| compound | method | remark | rate per path of descending the step by a hop (25 °C) [s⁻¹] | rate per path of descending the step by a hop (100 °C) [s⁻¹] | rate per path of descending the step by a hop (250 °C) [s⁻¹] | rate per path of descending the step by a hop (400 °C) [s⁻¹] |
|---|---|---|---|---|---|---|
| a single Sb adatom at a B step (with a triangular microfacet) of Ir(111) | transition-state theory on RPBE with r2SCAN+rVV10's prefactor | the same calculation in r2SCAN+rVV10 missed its lab check on barriers | 650 | 53000 | 8.1e+06 | 1.3e+08 |